C14H17N3O5 [P-1] by r2SCAN+rVV10 -> hole effective mass at 29° from [101] 21 m_0, hole effective mass at 12° from [10−1] 26 m_0
HfRuAl [P-62m] by r2SCAN -> absorptive part of the interband relative permittivity at 0.5 eV 61, absorptive part of the interband relative permittivity at 0.75 eV 31, absorptive part of the interband relative permittivity at 1 eV 32, absorptive part of the interband relative permittivity at 1.25 eV 29, absorptive part of the interband relative permittivity at 1.5 eV 22, absorptive part of the interband relative permittivity at 2 eV 18